Computed values

Calculations on a Zn atom (bonded to 5 O; 3.20 Å from the defect) at interstitial H (charge -1; as a hydroxyl; nearest metals Zn at 2.4 Å, Zn at 2.5 Å, Ga at 2.6 Å, Zn at 2.7 Å and Ga at 3.2 Å) in amorphous GaZnO_x (Ga/Zn = 1/2) with LAK on r2SCAN geometries (remark: such values missed their lab check; a learned potential made the glass; the structure isn't a minimum in HSE06; metals trap two of the electrons, and in HSE06 such forms are almost never as stable as charge +1; includes a lasting rearrangement of the glass) yield a quadrupole coupling C_Q of ⁶⁷Zn of 10.8 MHz.
Calculations on solid Sr(C2H12B2N)2(dme) (C2H12B2N has SMILES [BH3-][N+]([BH3-])(C)C) (molecular crystal, space group P-1, 4 formula units per primitive cell, hypothetical packing copied from the Ca analogue) with PBE0-D4//rev-vdW-DF2 (remark: the same calculation in rev-vdW-DF2 missed its lab check on differences between like compounds) yield a static sublimation energy (no vibrations) of 110.0 kJ/mol, a sublimation enthalpy at 298 K (estimated as the static energy minus 2RT) of 105.0 kJ/mol and a D4 dispersion part of the static sublimation energy of 97.3 kJ/mol.